* CoBiS [Pmn21]: SevenNet-l3i5 (machine-learned potential) lowest ω_opt(Γ) (< 0 if imaginary) 59.98 cm^-1
* AgLiPd2Nb2 [#38]: r2SCAN+D3(BJ)-ATM DOS near EF (about ±0.2 eV) 0.685 states/eV per atom
* Zn5STe4 [R3m], +1.12% shear strain between [11-20] and [0001]: HSE06 average nearest-neighbour interatomic distance 2.561 angstrom, shortest Zn nearest-neighbour distance 2.348 angstrom, maximum first-shell bond length around zinc 2.656 angstrom
* Al2Ca3Te6 [#146], biaxial ε∥ = -2%, (0001) plane: r2SCAN (remark: doubtful: it relaxed to a cell whose proportions differ from the given one's by over 8%) elastic strain energy -2.334 meV/atom, direction-averaged in-plane stress σip (positive for tension) 0.418 GPa
* Al3Ga2PAs4 [Imm2]: GFN1-xTB (tight binding) (remark: without LO-TO splitting) top zone-centre optical mode 383 cm^-1
* HfTi3CN [Amm2]: PBEsol θD^el 570.8 K
* ordered Zr0.5Ti0.5Si [#26]: SevenNet-l3i5 (machine-learned potential) average volume per atom 16.6 Å³/atom
* SnHgSe [#67], biaxial ε∥ = -2%, (001) plane: r2SCAN+rVV10 unit-cell parameter a 5.793 angstrom, lattice parameter b 5.886 angstrom, cell parameter along the c axis 9.008 angstrom, density 8.612 g/cm^3, average nearest-neighbour interatomic distance 2.817 angstrom, shortest Hg nearest-neighbour distance 2.897 angstrom
* La6As2PSb3 [C2/m]: GAM average volume per atom 33.3 Å³/atom
* Zn2MgBeS4 [#111], -1.5% biaxial (100) strain at constant perpendicular cell length: MS1 elastic strain energy 5.023 meV/atom, direction-averaged in-plane stress σip (positive for tension) -2.582 GPa
* Y3PdLiAg [I4/mmm]: BEEF-vdW average volume per atom 23.7 Å³/atom
* MoTa2CN2 [#40]: r2SCAN E_form -0.80 eV atom⁻¹